First-principles data

Ru at the Σ9 (221)[1-10] symmetric tilt grain boundary in fcc Cu, substituting for Cu 3.4 Å from the boundary plane, one solute atom per 0.77 nm²; DFT (r2SCAN) (remark: this method missed its lab check); segregation energy from a substitutional site in bulk Cu (negative if bound): 0.02 eV